{"compound": "GdBiTe₃", "space_group": "R3m, no. 160", "method": "r²SCAN+rVV10", "bulk modulus B [GPa]": 30}